Computed values

Mg₄Au₂In [R3̄m, no. 166], V_{Mg} (q = 0) (10-fold site), supercell size: 28 atoms by r2SCAN => density of states within about 0.4 eV of the Fermi energy 0.318 states/eV per atom
Y6Ga2Al [P-62m], neutral Al-on-Y antisite (11-fold site), 27-atom cell by HSE06 => density of states within about 0.4 eV of the Fermi energy 0.763 states/eV per atom
BaMg₆Al₂ [P4/mmm, no. 123], Sn_{Mg} (12-fold site), site fraction 1/48 by r2SCAN => density of states within about 0.4 eV of the Fermi energy 0.401 states/eV per atom
GdIrIn [P31m, no. 157] by r2SCAN => density of states within about 0.4 eV of the Fermi energy 0.620 states/eV per atom, spin polarization around the Fermi energy 8.62 %, maximum spin magnetic moment on a single atom 7.132 μB
Y8CP3S4 [R-3m], Bi substituting for Y (next to 1 C, 2 P and 3 S), 1 in 16 by HSE06 => density of states within about 0.4 eV of the Fermi energy 0.240 states/eV per atom
ZrTiTe₄ [P2/m, no. 10] by LDA => density of states within about 0.4 eV of the Fermi energy 0.478 states/eV per atom
NiBi₂O₆ [P4₂/mnm, no. 136], Cl_{O} (next to 1 Ni), site fraction 1/24 by PBEsol => density of states within about 0.4 eV of the Fermi energy 0.396 states/eV per atom, spin polarization around the Fermi energy 8.66 %, cell spin magnetic moment 3.427 μB, maximum spin magnetic moment on a single atom 1.008 μB
Sc₆MnGa₅ [Immm, no. 71] by HSE06 => density of states within about 0.4 eV of the Fermi energy 0.281 states/eV per atom
TaCuAl₆ [P4/mmm, no. 123] by optB88-vdW => density of states within about 0.4 eV of the Fermi energy 0.498 states/eV per atom
Ti₇VSi₈ [Pmmm, no. 47] by r2SCAN => density of states within about 0.4 eV of the Fermi energy 0.577 states/eV per atom
MnFe₂Co₂Ni₇ [P4/mmm, no. 123] by r2SCAN => density of states within about 0.4 eV of the Fermi energy 0.601 states/eV per atom, spin polarization around the Fermi energy -51.94 %, maximum spin magnetic moment on a single atom 3.622 μB
Ti₂CGe [R3̄m, no. 166], Mo_{Ti}, site fraction 1/14 by PBEsol => density of states within about 0.4 eV of the Fermi energy 0.536 states/eV per atom
Pt2NiCu9 [P-3m1] by PBEsol => density of states within about 0.4 eV of the Fermi energy 0.600 states/eV per atom
ZnCdGePbAs₄ [C2, no. 5] by r2SCAN => density of states within about 0.4 eV of the Fermi energy 0.147 states/eV per atom, energy of mixing ΔE_mix (reference states: Zn₂GePbAs₄ and Cd₂GePbAs₄, both in space group I4̄2m) 1.695 meV per atom
LaPtSi₂ [Cmcm, no. 63] by r2SCAN+SOC => density of states within about 0.4 eV of the Fermi energy 0.340 states/eV per atom
Ba₂AgB₂S₆ [C2/m, no. 12] by LDA => density of states within about 0.4 eV of the Fermi energy 0.197 states/eV per atom
Sn3P4 [R-3m] by HSE06 => density of states within about 0.4 eV of the Fermi energy 0.169 states/eV per atom
Hf₂TiCu₄Si₄ [C2/m, no. 12], V_{Si} (q = 0) (next to 6 Cu, 2 Hf and 1 Ti), supercell size: 33 atoms by r2SCAN => density of states within about 0.4 eV of the Fermi energy 0.445 states/eV per atom
ZrTi₂AgN [P4/mmm, no. 123] by HSE06 => density of states within about 0.4 eV of the Fermi energy 0.508 states/eV per atom, VRH shear modulus G 100.8 GPa, Young's modulus E in the Hill approximation 253.4 GPa, elastic stiffness coefficient c11 324.5 GPa, elastic stiffness coefficient c12 113.3 GPa, elastic stiffness coefficient c13 82.13 GPa
Zr2PdCu3In2 [P-4m2], Ag substituting for In, 1 in 8 by r2SCAN => density of states within about 0.4 eV of the Fermi energy 0.326 states/eV per atom
Nb2Pd [P4/nmm], Li substituting for Pd, 1 in 8 by HSE12s => density of states within about 0.4 eV of the Fermi energy 0.678 states/eV per atom
Ti₂AlC MAX phase, Bi_{Ti}, site fraction 1/16 by r2SCAN => density of states within about 0.4 eV of the Fermi energy 0.390 states/eV per atom
LaYIn6 [P4/mmm], Al substituting for In (next to 8 In, 2 La and 2 Y), 1 in 24 by r2SCAN+D3(BJ) => density of states within about 0.4 eV of the Fermi energy 0.422 states/eV per atom
W₂P₃ [C2/m, no. 12], Se_{P} (site 1 of 3), site fraction 1/18 by r2SCAN => density of states within about 0.4 eV of the Fermi energy 0.332 states/eV per atom